DFT results

crystal & space group & system & theory & remark & result \\
\hline
monoclinic VTaGe₄ & C2/m & - & r²SCAN & - & density of states within about 0.2 eV of the Fermi level 0.336 states/eV per atom \\
IrIn6 & P4/mmm & at 2 GPa & PBEsol & doubtful & density of states within about 0.2 eV of the Fermi level 0.452 states/eV per atom \\
V2WIn & P4/mmm & - & HISS & doubtful: a missing or small moment may come from starting with too little spin, or none & density of states within about 0.2 eV of the Fermi level 0.564 states/eV per atom; mean Fermi velocity 3.558 10⁵ m/s \\
orthorhombic TaCoSi & Cmcm & - & PBEsol & - & density of states within about 0.2 eV of the Fermi level 0.599 states/eV per atom; shear modulus (Hill average) 145.8 GPa; Young's modulus (Hill average) 366.0 GPa; Drude plasma energy (mean over directions) 3.910 eV; resistivity times mean free path, ρλ (mean over directions) 11.96 10⁻¹⁶ Ω m²; Poisson's ratio (Hill average) 0.256 \\
rhombohedral BaCuNiGa & R3m & cell parameters taken from BaIrNiGa & LDA & - & density of states within about 0.2 eV of the Fermi level 0.689 states/eV per atom; mean Fermi velocity 4.279 10⁵ m/s \\
Zn2Cu & P4/nmm & -2.4% biaxial strain in the (001) plane & HISS & - & density of states within about 0.2 eV of the Fermi level 0.170 states/eV per atom; energy relative to the unstrained cell 2.173 meV/atom; mean in-plane stress, positive in tension -1.813 GPa \\
trigonal ZnLaNi₂As₂ & P-3m1 & cell parameters taken from MgLaNi₂As₂ & HSE06 & - & density of states within about 0.2 eV of the Fermi level 0.438 states/eV per atom \\
tetragonal ZrGeSb & P4/nmm & +2% uniaxial deformation along [001], cell otherwise fixed & LDA & - & density of states within about 0.2 eV of the Fermi level 0.356 states/eV per atom; energy relative to the unstrained cell 5.571 meV/atom; uniaxial stress, positive in tension 4.214 GPa \\
hexagonal Zn₇Al & P-6m2 & - & LDA & - & density of states within about 0.2 eV of the Fermi level 0.254 states/eV per atom \\
hexagonal PtAg₅ & P-6m2 & - & WC & - & density of states within about 0.2 eV of the Fermi level 0.336 states/eV per atom \\
tetragonal Y₃Zn₂Al & P4/mmm & - & PBEsol & - & density of states within about 0.2 eV of the Fermi level 0.849 states/eV per atom; shear modulus (Hill average) 37.13 GPa; Young's modulus (Hill average) 94.20 GPa; elastic constant C11 95.15 GPa; elastic constant C12 49.96 GPa; elastic constant C13 57.28 GPa \\
trigonal SrYAu₂Ga₂ & P-3m1 & - & BLYP & - & density of states within about 0.2 eV of the Fermi level 0.567 states/eV per atom \\
tetragonal Zr₂Ir & I4/mmm & - & LDA & - & density of states within about 0.2 eV of the Fermi level 0.724 states/eV per atom; mean Fermi velocity 3.884 10⁵ m/s \\
Ti2InN & R3m & - & HISS & - & density of states within about 0.2 eV of the Fermi level 0.399 states/eV per atom; mean Fermi velocity 4.084 10⁵ m/s \\
CrB-type ScSi & Cmcm & - & WC & - & density of states within about 0.2 eV of the Fermi level 0.537 states/eV per atom; mean Fermi velocity 4.184 10⁵ m/s \\
hexagonal Ti₄GeC₂S & P-6m2 & cell parameters taken from Hf₄GeC₂S & rev-vdW-DF2 & - & density of states within about 0.2 eV of the Fermi level 0.520 states/eV per atom \\